Formula	Space group	experimental value	Functional	Result
Cs2ZrO3 (caesium zirconate)	Cmcm	density 5.2 g/cm³ (orthorhombic, theoretical (X-ray) density)	r²SCAN	mass density 5.15 g cm⁻³; decomposition energy ΔE_d (compound minus competing phases) -70 meV/atom; atomization energy per atom 5.26 eV per atom
CaMoF6	P42/nnm	-	r2SCAN+U	mass density 2.86 g cm⁻³; decomposition energy ΔE_d (compound minus competing phases) -33 meV/atom
Na2CdS2	C2/m	-	r²SCAN	mass density 3.20 g cm⁻³; atomization energy per atom 2.83 eV per atom
CdZnSiTe4	I-4	-	r²SCAN	mass density 5.37 g cm⁻³; decomposition energy ΔE_d (compound minus competing phases) 32 meV/atom; atomization energy per atom 2.66 eV per atom